Calculated properties

Formula & Case & Functional & Remark & Result \\
\hline
4H-SiC & Os on the Si site (OsSi), ground-state configuration in each charge state & HSE06 hybrid DFT & not checked against measurements & relaxation volume (charge +1, Fermi level at the valence band top) 5.5 Å³; relaxation volume (charge +1, Fermi level at the conduction band bottom) 5.9 Å³; slope of the formation energy with tensile biaxial strain in the (001) plane (charge +1, Fermi level at the valence band top) -192 meV/%; slope of the formation energy with tensile strain under uniaxial stress along [100] (charge +1, Fermi level at the valence band top, minimum over orientations) -81 meV/%; slope of the formation energy with tensile strain under uniaxial stress along [100] (charge +1, Fermi level at the valence band top, maximum over orientations) -67 meV/% \\
Al-substituted R3m InGaZnO4 (Zn-site fraction 6.25%, dopant density 7.7×10²⁰ cm⁻³) & Ga and Zn on separate crystal planes, periodically arranged neutral dopants, cell fixed to the undoped r2SCAN one, spin-orbit interaction omitted & r2SCAN meta-GGA & the same calculation in HSE06 missed its lab check & rise of the absorption edge (undoped host with as many electrons in rigid bands) 1.005 eV; optical effective mass (undoped host with as many electrons in rigid bands) 0.391 m_e; unscreened plasma energy (undoped host with as many electrons in rigid bands) 1.64 eV \\
an isolated pair of neutral N and Hf atoms & lowest electronic state found, relative to the separate atoms & scalar-relativistic PBE0 & not checked against measurements & interaction energy (0.5 Å apart) 750.8 eV; interaction energy (0.6 Å apart) 413.3 eV; interaction energy (0.7 Å apart) 231.9 eV \\
cyclo[CH2CH2CH2CH2CH]_ads → cyclo[CH2CH2CH2CHCH]_ads + H_ads at the Co/Si-terminated CoSi2(110) surface & - & r2SCAN+rVV10//rev-vdW-DF2 & not checked against measurements & reaction energy (each species adsorbed separately) -0.23 eV \\